formula  symmetry  theory  bulk modulus [GPa]
SrInAs  Pnma  r2SCAN+rVV10  43
Sc2MgGaC  P4/mmm  r2SCAN meta-GGA  95
BaIr2In5  Immm  r2SCAN meta-GGA  62
KTlO2  R-3m  r2SCAN meta-GGA  85